Computed values

At the RPBE on r²SCAN geometries level, aluminum vacancy migration in NiAl intermetallic (Pm-3m) (host-atom diffusion) (remark: not checked against measurements; an upper bound; activation energies built on it missed their lab check) shows a 3D migration barrier of 1.69 eV. At the HSE06 hybrid DFT level, Crᵢ migration in α-quartz SiO₂ (path: the lowest for long-range travel along one line, charge 0) (remark: not checked against measurements) shows a diffusion barrier of 1.03 eV. At the r2SCAN meta-GGA level, vacancy-mediated boron diffusion on the carbon sublattice in C (Fd-3m) (path: the lowest for long-range travel, charge -1) shows a diffusion barrier of 4.31 eV. At the DFT (PBEsol) level, Cuᵢ migration in β-Ga₂O₃ (C2/m) (path: the lowest for long-range travel along one line, charge +2) (remark: not checked against measurements) shows a diffusion barrier of 0.20 eV.